Simulation summary

## amorphous InGaZnO4 generated with a cooling rate of 3 K/ps, Ga atom (neighbours O at 1.81, 1.82 and 1.92 Å; H at 1.66 Å; nearest metal Zn at 3.05 Å; 1.66 Å from the defect) at an O vacancy holding two H (charge 0; as two H on metals; the missing O was bonded to 2 In and 1 Ga; nearest metals Ga at 1.9 Å, In at 2.0 Å, In at 2.5 Å, Zn at 3.1 Å and Ga at 3.4 Å)
LAK on r²SCAN geometries results
remark: such values missed their lab check; a learned potential made the glass
quadrupole coupling C_Q of ⁷¹Ga: -17.8 MHz
field-gradient asymmetry η: 0.47

## non-crystalline In–Ga–Zn oxide with [In]:[Ga]:[Zn] = 1:1:4, Ga atom (bonded to 4 O; 3.99 Å from the defect) at an O vacancy (charge +2; the missing O was bonded to 4 Zn; nearest metals Zn at 2.0 Å, Zn at 2.1 Å, Zn at 2.2 Å, Zn at 2.8 Å and Zn at 3.3 Å)
DFT-r2SCAN results
remark: such values missed their lab check; a learned potential made the glass
quadrupole coupling C_Q of ⁷¹Ga: 6.8 MHz
field-gradient asymmetry η: 0.79

## amorphous In-Ga-Zn oxide (In:Ga:Zn = 1:3:6), Ga atom (neighbours O at 1.85, 1.91 and 1.91 Å; H at 1.60 Å; nearest metal Zn at 2.84 Å; 1.6 Å from the defect) at an O vacancy holding one H (charge +1; as H on metal; the missing O was bonded to 1 Ga and 3 Zn; nearest metals Ga at 1.7 Å, Zn at 2.1 Å, Zn at 2.4 Å, Zn at 2.8 Å and Zn at 3.3 Å)
DFT-r2SCAN results
remark: such values missed their lab check; a learned potential made the glass
quadrupole coupling C_Q of ⁷¹Ga: -11.3 MHz
field-gradient asymmetry η: 0.36

## amorphous Ga2O3, Ga atom (bonded to 5 O; 2.46 Å from the defect) at an O vacancy (charge +2; the missing O was bonded to 3 Ga; nearest metals Ga at 2.4 Å, Ga at 2.5 Å, Ga at 2.6 Å, Ga at 3.5 Å and Ga at 3.5 Å)
HSE06 on r²SCAN geometries results
remark: such values missed their lab check; a learned potential made the glass; includes a lasting rearrangement of the glass
quadrupole coupling C_Q of ⁷¹Ga: 23.5 MHz

## amorphous InGaO_x (In/Ga = 3/1), Ga atom (bonded to 4 O; 2.79 Å from the defect) at interstitial H (charge -1; as a hydroxyl; nearest metals In at 2.7 Å, In at 2.7 Å, In at 2.7 Å, Ga at 2.8 Å and In at 3.2 Å)
HSE06 on r²SCAN geometries results
remark: such values missed their lab check; a learned potential made the glass; metals trap two of the electrons, and in HSE06 such forms are almost never as stable as charge +1; includes a lasting rearrangement of the glass
quadrupole coupling C_Q of ⁷¹Ga: 23.8 MHz

## amorphous InGaO_x (In/Ga = 2/1), Ga atom (bonded to 4 O; to 5 O without the defect; 2.45 Å from the defect) at interstitial H (charge -1; as H on metal; nearest metals In at 1.9 Å, Ga at 2.4 Å, In at 2.6 Å, Ga at 2.9 Å and In at 3.0 Å)
DFT-r2SCAN results
remark: such values missed their lab check; a learned potential made the glass; usually not the lowest form at this charge
quadrupole coupling C_Q of ⁷¹Ga: -17.9 MHz
field-gradient asymmetry η: 0.56

## amorphous Ga-Zn oxide (Ga:Zn = 5:1), Ga atom (bonded to 4 O; 3.99 Å from the defect) at interstitial H (charge -1; as a hydroxyl; nearest metals Zn at 2.4 Å, Ga at 2.4 Å, Ga at 2.9 Å, Ga at 3.1 Å and Ga at 3.6 Å)
HSE06 on r²SCAN geometries results
remark: such values missed their lab check; a learned potential made the glass; metals trap two of the electrons, and in HSE06 such forms are almost never as stable as charge +1; includes a lasting rearrangement of the glass
quadrupole coupling C_Q of ⁷¹Ga: -19.4 MHz

## amorphous In-Ga-Zn oxide (In:Ga:Zn = 2:1:1), Ga atom (bonded to 4 O; 2.64 Å from the defect) at interstitial H (charge -1; as a hydroxyl; nearest metals In at 2.6 Å, In at 2.6 Å, Ga at 2.6 Å, In at 3.0 Å and In at 3.1 Å)
HSE06 on r²SCAN geometries results
remark: such values missed their lab check; a learned potential made the glass; it may ionize in a larger cell; metals trap two of the electrons, and in HSE06 such forms are almost never as stable as charge +1; includes a lasting rearrangement of the glass
quadrupole coupling C_Q of ⁷¹Ga: -11.7 MHz

## non-crystalline In–Ga–Zn oxide with [In]:[Ga]:[Zn] = 2:1:2, Ga atom (bonded to 5 O at 1.81 to 2.13 Å), defect-free, quenched sample 2
LAK on r²SCAN geometries results
remark: such values missed their lab check; a learned potential made the glass
quadrupole coupling C_Q of ⁷¹Ga: 24.3 MHz

## amorphous In-Ga-Zn oxide (In:Ga:Zn = 3:2:1), Ga atom (with a share of the trapped electrons; neighbours O at 1.89, 1.91 and 1.94 Å; nearest metal Zn at 2.70 Å; 1.74 Å from the defect) at an O vacancy (charge 0; the missing O was bonded to 2 In, 1 Ga and 1 Zn; nearest metals Zn at 1.7 Å, Ga at 1.7 Å, In at 2.6 Å, In at 3.0 Å and In at 3.7 Å)
HSE06 on r²SCAN geometries results
remark: such values missed their lab check; a learned potential made the glass
quadrupole coupling C_Q of ⁷¹Ga: 20.0 MHz
field-gradient asymmetry η: 0.41

## amorphous In-Ga-Zn oxide (In:Ga:Zn = 1:3:2), Ga atom (bonded to 4 O; 2.39 Å from the defect) at interstitial H (charge +1; as a hydroxyl; nearest metals Ga at 2.4 Å, Zn at 2.5 Å, Zn at 2.8 Å, Zn at 2.9 Å and Zn at 2.9 Å)
HSE06 on r²SCAN geometries results
remark: such values missed their lab check; a learned potential made the glass
quadrupole coupling C_Q of ⁷¹Ga: 9.3 MHz

## non-crystalline In–Ga–Zn oxide with [In]:[Ga]:[Zn] = 1:4:1, Ga atom (bonded to 4 O; 2.75 Å from the defect) at interstitial H (charge -1; as a hydroxyl; nearest metals Ga at 2.4 Å, In at 2.4 Å, Ga at 2.6 Å, Ga at 2.7 Å and Ga at 3.3 Å)
LAK on r²SCAN geometries results
remark: such values missed their lab check; a learned potential made the glass; metals trap two of the electrons, and in HSE06 such forms are almost never as stable as charge +1; includes a lasting rearrangement of the glass
quadrupole coupling C_Q of ⁷¹Ga: -16.5 MHz

## amorphous In-Ga oxide (In:Ga = 1:1), Ga atom (neighbours O at 1.79, 1.84 and 1.85 Å; H at 1.60 Å; nearest metal Ga at 2.98 Å; 1.6 Å from the defect) at an O vacancy holding one H (charge +1; as H on metal; the missing O was bonded to 2 In and 1 Ga; nearest metals Ga at 1.7 Å, In at 2.1 Å, In at 2.8 Å, Ga at 3.1 Å and Ga at 3.2 Å)
LAK on r²SCAN geometries results
remark: such values missed their lab check; a learned potential made the glass
quadrupole coupling C_Q of ⁷¹Ga: 7.0 MHz
field-gradient asymmetry η: 0.52

## non-crystalline In–Ga–Zn oxide with [In]:[Ga]:[Zn] = 5:1:3, Ga atom (bonded to 4 O; 3.20 Å from the defect) at an O vacancy (charge 0; the missing O was bonded to 2 In and 2 Zn; nearest metals Zn at 1.7 Å, Zn at 1.8 Å, In at 2.4 Å, In at 2.7 Å and Zn at 2.7 Å)
LAK on r²SCAN geometries results
remark: such values missed their lab check; a learned potential made the glass
quadrupole coupling C_Q of ⁷¹Ga: 12.5 MHz

## amorphous InGaO_x (In/Ga = 1/2), Ga atom (neighbours O at 1.87, 1.89 and 1.90 Å; H at 1.55 Å; nearest metal In at 3.02 Å; 1.55 Å from the defect) at interstitial H (charge -1; as H on metal; nearest metals Ga at 1.5 Å, In at 3.0 Å, In at 3.0 Å, Ga at 3.1 Å and Ga at 3.2 Å)
LAK on r²SCAN geometries results
remark: such values missed their lab check; a learned potential made the glass; usually not the lowest form at this charge; the sign means little, as η is near 1
quadrupole coupling C_Q of ⁷¹Ga: 24.9 MHz
field-gradient asymmetry η: 0.93

## non-crystalline In–Ga–Zn oxide with [In]:[Ga]:[Zn] = 3:1:2, Ga atom (bonded to 4 O; 2.59 Å from the defect) at an O vacancy (charge +2; the missing O was bonded to 2 In and 1 Ga; nearest metals In at 2.3 Å, In at 2.4 Å, Ga at 2.6 Å, Zn at 3.4 Å and Ga at 3.5 Å)
LAK on r²SCAN geometries results
remark: such values missed their lab check; a learned potential made the glass
quadrupole coupling C_Q of ⁷¹Ga: -18.9 MHz